Within r²SCAN molecular dynamics, the recoil ejection of Ag from the surface of clean (100) surface of silver (outermost Ag atom (8 Ag–Ag bonds to the surface) given a recoil energy of 3.781 eV along the outward normal, 1.33 nm² cell, 0 K, single trajectory) is found to have an Ag rise (t = 204.38 fs) of 3.52 Å and an Ag rise (t = 264.38 fs) of 4.03 Å.